Calculated properties

- SnTi3 (Pm-3n, #223): DFT (r2SCAN) mass per unit volume 5.96 g/cm3, energy relative to the most stable decomposition products -57 meV atom⁻¹, E_coh per atom 4.67 eV atom⁻¹, Fermi-level density of states 0.61 per eV per atom; vs experimental value: SnTi3 (P63/mmc): density = 6 g/cm³
- SnBr2 (C2221, #20): r2SCAN+rVV10 mass per unit volume 4.58 g/cm3, energy relative to the most stable decomposition products 47 meV atom⁻¹, E_coh per atom 2.93 eV atom⁻¹; vs experimental value: SnBr2 (Pnma): density = 4.923 g/cm³, cohesive energy = 2.71 eV per atom (heats of formation)
- Laves phase Bi2Cs (Fd-3m, #227), no spin: DFT (r2SCAN) mass per unit volume 7.81 g/cm3, E_coh per atom 2.10 eV atom⁻¹, Fermi-level density of states 0.442 per eV per atom
- La2Cr2O5N (P1): r2SCAN+rVV10 mass per unit volume 6.84 g/cm3, energy relative to the most stable decomposition products 64 meV atom⁻¹, E_coh per atom 6.35 eV atom⁻¹